Calculated properties

Ba7Pd2In2 (Cmmm) was studied in DFT (r2SCAN), where its formation energy equals -0.40 eV atom⁻¹. Within DFT (r2SCAN), Ti12ZnIn3 (P4/mmm) is found to have a formation energy of -0.17 eV atom⁻¹. Within DFT (r2SCAN), CsPdRu2O8 (C2/m) is found to have a formation energy of -0.95 eV atom⁻¹. Na3PaTi2S6 (C2/m) was studied in DFT (r2SCAN), where its formation energy equals -1.67 eV atom⁻¹. Within r2SCAN+rVV10, Ba3ZrS5 (I4/mcm) is found to have a formation energy of -2.23 eV atom⁻¹. Within DFT (r2SCAN), LaHgO2Br (P21/m) is found to have a formation energy of -2.13 eV atom⁻¹. Within r2SCAN+rVV10, Ba4N2Cl (R-3m) is found to have a formation energy of -1.22 eV atom⁻¹. RbHg3F9 (P6/mmm) was studied in DFT (r2SCAN), where its formation energy equals -1.59 eV atom⁻¹. RbPuO(PO4) (C2/c) was studied in DFT (r2SCAN), where its formation energy equals -2.83 eV atom⁻¹. Within DFT (r2SCAN), YNb6Sn6 (P6/mmm) is found to have a formation energy of -0.36 eV atom⁻¹. LaAgOS (P4/nmm) was studied in DFT (r2SCAN), where its formation energy equals -2.23 eV atom⁻¹. Within DFT (r2SCAN), Ba3Pt2 (P-3m1) is found to have a formation energy of -0.75 eV atom⁻¹. Au5In2 (C2/c) was studied in DFT (r2SCAN), where its formation energy equals -0.15 eV atom⁻¹. Within r2SCAN+rVV10, C7H11ClN2OS (C2) is found to have a formation energy of -0.22 eV atom⁻¹. CaHg4F12 (I4/mmm) was studied in DFT (r2SCAN), where its formation energy equals -1.85 eV atom⁻¹. Within r2SCAN+rVV10, C8H6ClNO3 (P43) is found to have a formation energy of -0.24 eV atom⁻¹.